Calculated properties

## HfTi3 [Imm2], (100) surface, 9.0 Å film
r²SCAN results
surface energy γ: 1.96 J/m^2

## orthorhombic ScPb$_2$NbO$_6$ [Amm2, no. 38], substitutional N impurity at the O site ($\mathrm{N_{O}}$) (next to 1 Nb, 1 Pb and 1 Sc), x_N = 8.33%
PBE results
M$_{tot}$ per cell: 1 μ_B
maximum local spin moment: 0.469 μ_B

## corundum-type Ga$_2$O$_3$, (0001) surface plane, 9.1 Å thin film
PBE0@PBE results
computed E$_{gap}$: 5.02 eV
experiment: bulk Ga2O3 (α, corundum, R-3c): band gap 5.1 eV

## trigonal CdZnSSe [P3m1, no. 156], (11$\bar{2}$0) surface plane, 6.0 Å thin film
PBEsol results
IP: 5.94 eV

## monoclinic Ir$_2$GeSi [P2$_1$, no. 4], (100) surface plane, 14.5 Å thin film
PBE results
mean nearest-neighbour distance: 2.493 angstrom
vertical distance between the film's topmost and bottommost nuclei: 13.04 angstrom
minimum distance between any two atoms: 2.384 angstrom

## monoclinic In$_4$AlGaN$_6$ [Cm, no. 8]
PBE results
conduction-band effective mass: 0.06 m_e

## monoclinic CdZnSe$_2$ [Cm, no. 8], (010) surface plane, 10.3 Å thin film
LDA results
IP: 5.88 eV

## In2GaAlN4 [P3m1], neutral Al vacancy, 32-atom cell
PBE0 results
computed ε(lowest unoccupied) − ε(highest occupied): 1.839 eV
M$_{tot}$ per cell: 3 μ_B
maximum local spin moment: 0.656 μ_B

## L12 Ni$_3$Fe [Pm$\bar{3}$m, no. 221], (111) surface plane, 6.1 Å thin film
PBEsol results
net magnetic moment μ: 1.28 μB/atom

## rhombohedral Ga$_5$P$_3$As$_2$ [R3m, no. 160]
r²SCAN results
volume per atom: 21.2 A^3/atom

## monoclinic HfZrS$_4$ [P2/m, no. 10], two-dimensional (2D) nanosheet, 1 layer thick
HSEsol results
electron affinity (EA): 5.13 eV

## wurtzite ZnSe, (10$\bar{1}$0) surface plane, 13.8 Å thin film
PBE+D3(BJ) results
IP: 5.71 eV
experiment: ZnSe (phase not stated): ionisation energy 6.82 eV (photothreshold)

## rhombohedral WMoS$_2$Se$_2$ [R3m, no. 160], substitutional Cl impurity at the S site ($\mathrm{Cl_{S}}$) (next to 3 W), 1/8 substitution
r2SCAN+D3(BJ) results
a: 3.236 angstrom
unit cell dimension c: 38.03 angstrom
mean distance between the dopant and its 3 nearest neighbours: 2.518 angstrom
volumetric strain based on volume per atom: -0.039 %

## hexagonal TaWC$_2$ [P$\bar{6}$m2, no. 187]
PET-OMat-S (machine-learned potential) results
volume per atom: 11.0 A^3/atom

## orthorhombic TiOBr [Pmmn, no. 59], two-dimensional (2D) nanosheet, 1 layer thick
rev-vdW-DF2 results
workfunction: 5.04 eV

## α-quartz SiO$_2$ [P3$_1$21, no. 152], (10$\bar{1}$0) surface plane, 5.7 Å thin film
r²SCAN results
electron affinity (EA): 4.81 eV
experiment: SiO2 (phase not stated): electron affinity 0.9 eV

## rhombohedral TiHfCN [R3m, no. 160], substitutional Na impurity at the Hf site ($\mathrm{Na_{Hf}}$), 1/7 substitution
PBE results
D(E) averaged from about 0.4 eV below to about 0.4 eV above E$_F$: 0.226 states/eV per atom

## monoclinic HgPb$_2$SnS$_4$ [P2/m, no. 10]
AM05 results
D(E) averaged from about 0.4 eV below to about 0.4 eV above E$_F$: 0.173 states/eV per atom

## tetragonal MnAu$_2$ [I4/mmm, no. 139], (001) surface plane, 17.2 Å thin film
PBEsol results
surface energy γ: 1.63 J/m^2

## WTe2, sheet
LDA results
IP: 4.98 eV

## Hf4ZrN5 [Immm]
PET-OMat-S (machine-learned potential) results
min. optical phonon freq. at Γ (imag. as negative): 96.30 cm^-1

## monoclinic NbW$_2$Si$_6$ [C2/m, no. 12]
MACE-MPA-0 (machine-learned potential) results
volume per atom: 13.8 A^3/atom

## orthorhombic Ta$_2$NbSi$_6$ [C222, no. 21], (001) surface plane, 19.7 Å thin film
r²SCAN results
surface energy γ: 2.56 J/m^2

## trigonal In$_2$GaSb$_3$ [P3m1, no. 156]
PBEsol results
remark: doubtful
D(E) averaged from about 0.4 eV below to about 0.4 eV above E$_F$: 0.054 states/eV per atom

## orthorhombic ScInN$_2$ [Pmmn, no. 59], neutral N vacancy ($\mathrm{V_{N}}$) (next to 4 In and 2 Sc), simulation box of 32 atoms
LDA results
computed widest gap in the density of states around E$_F$: 1.015 eV
computed ε(lowest unoccupied) − ε(highest occupied): 0.000 eV

## monoclinic Zn$_3$CdSn$_2$O$_8$ [Pm, no. 6], neutral Zn vacancy ($\mathrm{V_{Zn}}$) (site 1 of 3), pure-element reservoirs, 28-atom supercell
PBEsol results
defect formation enthalpy ΔH$_f$: 4.72 eV

## trigonal FeI$_2$ [P$\bar{3}$m1, no. 164]
rVV10 results
volume per atom: 31.7 A^3/atom

## cubic Ta [Im$\bar{3}$m, no. 229], neutral C interstitial ($\mathrm{C_{i}}$), simulation box of 32 atoms
PBEsol results
maximum host-atom displacement: 0.395 angstrom

## VTaSe4 [P-6m2], Sb substituting for Se (next to 3 V), under -0.8% of biaxial strain in the (0001) plane, 6.25% Sb
LDA results
D(E) averaged from about 0.4 eV below to about 0.4 eV above E$_F$: 0.701 states/eV per atom
spin polarisation near the Fermi level: -5.77 %
M$_{tot}$ per cell: 2.548 μ_B
maximum local spin moment: 0.555 μ_B

## monoclinic GeSi$_3$O$_8$ [C2, no. 5], neutral O self-interstitial ($\mathrm{O_{i}}$), pure-element reservoirs, 24-atom supercell
PBEsol results
remark: doubtful: it includes the strain energy of another functional's geometry
defect formation enthalpy ΔH$_f$: 1.68 eV

## monoclinic Ge$_2$Sn$_3$ [C2/m, no. 12], substitutional As impurity at the Ge site ($\mathrm{As_{Ge}}$) (site 1 of 2), 1/12 substitution
PBEsol results
a: 7.646 angstrom
b-axis lattice constant: 4.409 angstrom
unit cell dimension c: 18.15 angstrom
mean distance between the dopant and its 4 nearest neighbours: 2.669 angstrom
volumetric strain based on volume per atom: 0.556 %

## trigonal Ga$_5$AlN$_6$ [P31m, no. 157], (10$\bar{1}$0) surface plane, 14.3 Å thin film
r²SCAN results
surface energy γ: 1.98 J/m^2